Q: What does r2SCAN give for B2TaW (Amm2, no. 38)?
A: The crystal density is 14.91 g/cm3, the energy relative to competing phases is -7 meV per atom, the cohesive energy is 7.72 eV atom⁻¹ and the total DOS at the Fermi energy is 0.33 per eV per atom.

Q: What does r2SCAN give for HfZr4N5 (I4/m)?
A: The crystal density is 8.51 g/cm3, the energy relative to competing phases is 30 meV per atom, the cohesive energy is 7.24 eV atom⁻¹ and the total DOS at the Fermi energy is 0.32 per eV per atom.